Calculated properties

At the DFT (PBEsol) level, the barium gold germanide BaAuGe (P-6m2, no. 187) shows a density of states within about 0.2 eV of the Fermi energy of 0.843 states/eV per atom and an average Fermi velocity of 3.535 10⁵ m/s.

According to HSE06 hybrid DFT, the (100) facet of cesium copper gold iodide Cs2CuAuI6 (I4/mmm, no. 139) (4.0 Å thin film) has a surface formation energy of 0.08 J m-2.

According to DFT (PBEsol), the zirconium titanium nitride ZrTi3N4 (I4/mmm, no. 139) has a formation energy from the elements of -1.87 eV/atom.

According to vdW-DF-cx, Ag2HgGeTeSSe2 (P1, no. 1) (remark: doubtful: it includes the strain energy of another functional's geometry) has a ΔH_mix relative to Ag2HgGeS2Se2 (C2) and Ag2HgGeTe2Se2 (C2) of 5.027 meV per atom.